DFT results

formula & space group & system & method & remark & result & experiment \\
\hline
KPbF$_{3}$ & R3c, #161 & - & DD-RSH-CAM with spin-orbit coupling & - & calculated excess of the least direct gap over the band gap by DD-RSH-CAM 0.09 eV & - \\
Cs$_{2}$Mg$_{3}$Se$_{4}$ & Ibam, #72 & spin-paired calculation & DFT (PBE) & - & volume 32.5 Å³ per atom & - \\
SnCl$_{2}$ & P2$_{1}$/c, #14 & - & r2SCAN+rVV10 & - & static permittivity 17.2 & - \\
PbI$_{2}$ & Cmmm, #65 & - & DFT (PBE) & - & calculated least direct gap 1.37 eV & PbI2 (P-3m1): band gap 2.32 eV (298 K, direct) \\
Rb$_{2}$OsNbO$_{6}$ & P-6m2, #187 & - & r2SCAN meta-GGA & - & largest atomic moment 1.16 μB; magnetisation 0.00 T; lead of parallel spins over the best other order -190 meV per magnetic atom & - \\
Cs$_{2}$Sn$_{2}$Se$_{5}$ & C2, #5 & - & r2SCAN+rVV10 & - & calculated band gap 1.69 eV & - \\
AgHgAsTe$_{3}$ & Cc, #9 & - & r2SCAN+rVV10 & - & density 7.25 g/cm³; energy above competing phases 14 meV/atom; cohesive energy 2.48 eV/atom & - \\
AgPtAsS$_{2}$ & Cmc2$_{1}$, #36 & - & HSE06 hybrid DFT & - & calculated band gap 0.71 eV & - \\
TiIrCu & I4mm & - & DFT (PBE) & - & density 11.80 g/cm³; energy above competing phases 78 meV/atom; cohesive energy 5.87 eV/atom; states at Fermi level 0.22 per eV per atom & - \\
CsV$_{2}$F$_{7}$ & Cmcm, #63 & - & r2SCAN+rVV10 & - & bulk modulus 42 GPa & - \\
Y$_{3}$C$_{4}$S & I4/mmm, #139 & - & r2SCAN meta-GGA & - & volume 16.1 Å³ per atom & - \\
CoMnFe$_{2}$O$_{6}$ & R3, #146 & - & r2SCAN meta-GGA & - & volume 9.7 Å³ per atom & - \\
Li$_{2}$TiN$_{2}$ & P-3m1, #164 & - & HSE06 hybrid DFT & - & calculated least direct gap 2.59 eV & - \\
FeGaAs$_{2}$ & I-42d, #122 & - & r2SCAN linear response & - & magnon bandwidth by linear response 163 meV; Curie-Weiss temperature by linear response -951 K; magnon speed by linear response 68.8 km/s & - \\
La$_{2}$Sc$_{3}$Ta$_{4}$N$_{11}$ & C2/m, #12 & spin-paired calculation & DFT (PBE) & - & shear modulus 137 GPa; Young's modulus 340 GPa & - \\
Ca$_{3}$Fe$_{2}$Si$_{3}$O$_{12}$ & Ia-3d, #230 & - & r2SCAN meta-GGA & - & density 3.85 g/cm³; energy above competing phases -5 meV/atom; cohesive energy 6.05 eV/atom & density 3.836 g/cm³ (andradite (garnet)) \\
Na2CrSe2 & Cmcm & - & DFT (PBE) & - & volume 24.3 Å³ per atom & - \\
Ba$_{3}$WB$_{2}$O$_{9}$ & P1, #1 & - & r2SCAN meta-GGA & - & shear modulus 23 GPa; Young's modulus 60 GPa & - \\
BaHfF6 & Pmma & - & HSE06 hybrid DFT & - & calculated least direct gap 8.43 eV & - \\
YIr$_{5}$ & P6/mmm, #191 & - & r2SCAN meta-GGA & - & bulk modulus 255 GPa & - \\
Ir2S3 & Pbcn & - & r2SCAN+rVV10 & - & density 10.19 g/cm³; energy above competing phases -25 meV/atom; cohesive energy 5.40 eV/atom & density 10.2 g/cm³ (orthorhombic, 298 K), cohesive energy 5.06 eV per atom \\
USbTe & P4/nmm, #129 & - & r2SCAN meta-GGA & - & energy of formation -0.96 eV per atom & - \\
TlRu(SO$_{4}$)$_{2}$ & R-3, #148 & - & r2SCAN meta-GGA & the magnetic order is undecided & largest atomic moment 0.64 μB; magnetisation 0.00 T; lead of parallel spins over the best other order 0.0 meV per magnetic atom & - \\
PdPtBi & Pnma, #62 & - & a learned potential, which relaxed it where DFT didn't & - & volume, as a learned potential alone relaxes it 18.17 Å³ per atom; formation energy, as a learned potential alone relaxes it -0.121 eV per atom; energy above rivals, as a learned potential alone relaxes it 79 meV per atom & - \\